When a (001)-oriented FeSi-type RuSi surface (16.6 Å slab) is calculated with DFT-r2SCAN, the vacuum work function is 4.7 eV.